Computed values

S4SnV (P2/m, no. 10), atomically thin sheet, layer number N = 1
functional: PBE+D3(BJ)
average DOS within approximately ±0.2 eV of the Fermi level: 0.446 states/eV per atom
spin polarization near EF: 70.30 %
maximum local spin moment: 0.825 Bohr magnetons

Au3Cu, film with its surfaces parallel to the (111) planes, ~9 Å thick, outermost Au replaced by Hg
functional: optB86b-vdW
remark: doubtful
average DOS within approximately ±0.2 eV of the Fermi level: 0.244 states/eV per atom

Al2OsRh(110) slab (Fm-3m, no. 225), film thickness 16.9 Å
functional: GGA-PBEsol
remark: doubtful
average DOS within approximately ±0.2 eV of the Fermi level: 0.469 states/eV per atom

D022 TaAl3 (I4/mmm), (100) surface, 3.9 Å film
functional: GGA-PBEsol
average DOS within approximately ±0.2 eV of the Fermi level: 1.010 states/eV per atom